First-principles data

gaseous CF3OCH3, name: methyl trifluoromethyl ether by B2GP-PLYP-D3(BJ)//ωB97X-D3(BJ) → vertical IE 12.34 eV, AIE 11.47 eV
gaseous RhCp(NH3), name: ammine(cyclopentadienyl)rhodium by B2GP-PLYP-D3(BJ)//ωB97X-D3(BJ) (remark: not checked against measurements) → vertical IE 5.88 eV, AIE 5.58 eV
gaseous Si(OMe), name: methoxosilicon by PBE0-D3(BJ)//ωB97X-D3(BJ) (remark: not checked against measurements) → vertical IE 6.86 eV, AIE 6.35 eV, vertical electron affinity (VEA) 0.41 eV, adiabatic electron affinity (AEA) 0.57 eV, E(neutral) − E(anion) at the anion's equilibrium geometry 0.71 eV
gaseous SiH2(tBu), name: (tert-butyl)dihydridosilicon by r2SCAN-D4//ωB97X-D3(BJ) (remark: not checked against measurements) → vertical IE 8.00 eV, AIE 6.95 eV, vertical electron affinity (VEA) 0.62 eV, E(neutral) − E(anion) at the anion's equilibrium geometry 1.65 eV
gaseous ReCl, name: rhenium monochloride by PBE0-D3(BJ)//ωB97X-D3(BJ) (remark: not checked against measurements; includes a large, rough spin-orbit shift; a ground state's spin is unsure) → vertical IE 7.77 eV, AIE 7.75 eV, vertical electron affinity (VEA) 1.33 eV, adiabatic electron affinity (AEA) 1.55 eV
gaseous BMeI, name: iodo(methyl)boron by B2GP-PLYP-D3(BJ)//ωB97X-D3(BJ) (remark: not checked against measurements) → vertical IE 7.63 eV, vertical electron affinity (VEA) 0.33 eV, adiabatic electron affinity (AEA) 0.91 eV, E(neutral) − E(anion) at the anion's equilibrium geometry 1.69 eV
gaseous acnac, name: the neutral radical of the 4-methylamino-3-penten-2-onato ligand by r2SCAN-D4//ωB97X-D3(BJ) (remark: not checked against measurements) → vertical IE 8.68 eV, AIE (cation rearranges) 6.10 eV, vertical electron affinity (VEA) 1.81 eV, E(neutral) − E(anion) at the anion's equilibrium geometry 2.49 eV
gaseous TiCl3(OSiMe3), name: trichloro(trimethylsiloxo)titanium by PBE0-D3(BJ)//ωB97X-D3(BJ) (remark: not checked against measurements) → vertical IE 10.31 eV, AIE 9.52 eV, vertical electron affinity (VEA) 1.56 eV, adiabatic electron affinity (AEA) 2.26 eV, E(neutral) − E(anion) at the anion's equilibrium geometry 2.88 eV